DFT results

- ZnSc2O4 in Fd-3m: r2SCAN's bands fitted to HSE06's (with spin-orbit coupling) band gap used in the calculation (HSE06 with spin-orbit coupling) 4.89 eV
- wurtz-stannite CdCu$_{2}$SiS$_{4}$: strained cells' stresses (r2SCAN) longitudinal elastic constant c$_{l}$ (input to AMSET) 121 GPa
- scandium molybdenum oxide (Sc$_{3}$MoO$_{6}$) in R$\bar{3}$, No. 148: r2SCAN+U E$_{f}$ -3.42 eV/atom
- In$_{2}$CdGeN$_{4}$ in I$\bar{4}$2m, No. 121: r2SCAN density 6.83 g cm⁻³, energy above the convex hull of competing phases 13 meV atom⁻¹, crystal binding energy relative to isolated atoms 3.70 eV/atom
- digallium trisulfide (Ga$_{2}$S$_{3}$) in Imm2, No. 44: HSE06 theoretical VBM–CBM gap 2.56 eV; vs measured: Ga2S3 (Cc): band gap 2.8 eV
- GdNbO4 in C2/c: r2SCAN E$_{f}$ -3.42 eV/atom
- AlGa$_{2}$AsSe$_{3}$ in Cm, No. 8: HSEsol E$_{f}$ -0.70 eV/atom
- 1T-stannic sulfide: derived from AMSET without the carriers' screening of phonons (r2SCAN's bands fitted to HSE06's, with spin-orbit coupling), and from the phonons' Boltzmann equation (r2SCAN+rVV10) dimensionless figure of merit at 600 K, optimised over electron concentration, with the phonon thermal conductivity scaled from 300 K 0.167
- barium sulfide (Ba$_{2}$S$_{3}$) in I4$_{1}$md, No. 109: a fit to the RPA's screening (on r2SCAN's bands) inverse screening radius 1.25 Å⁻¹
- intermetallic Cs$_{2}$Pd$_{2}$Sn in Immm, No. 71: r2SCAN+rVV10 crystal binding energy relative to isolated atoms 2.95 eV/atom
- Mg4CdSe5 in P3m1: r2SCAN shear modulus of elasticity 17 GPa, tensile modulus 45 GPa
- K2PtAg3 in R-3m: r2SCAN net magnetic moment μ 0.00 μB/atom
- intermetallic YZrPd$_{6}$ in P4/mmm, No. 123: r2SCAN theoretical VBM–CBM gap 0.00 eV
- tetragonal calcium titanium trioxide: r2SCAN density 4.04 g cm⁻³, energy above the convex hull of competing phases 18 meV atom⁻¹, crystal binding energy relative to isolated atoms 6.49 eV/atom; vs measured: CaTiO3 (perovskite, Pnma): density 3.98 g/cm³
- intermetallic V$_{4}$W$_{5}$Mo$_{2}$ in C2/m, No. 12: r2SCAN B$_{0}$ 267 GPa
- zinc indium telluride (Zn$_{3}$In$_{2}$Te$_{6}$) in C2, No. 5, (1 0 1) face: r2SCAN+rVV10 ionisation energy 4.92 eV